Computed values

V2Mn (I4/mmm) | PBEsol (remark: without LO-TO splitting) | maximum zone-center phonon frequency (no LO-TO splitting): 361 cm^-1
copper(II) phosphide (No. 115) | HSE06 | heat of formation: 0.12 eV/atom